With HSE06, we obtain for Ni₅SiP (P4/mmm, #123) a density of states within about 0.2 eV of the Fermi level of 0.395 states/eV per atom.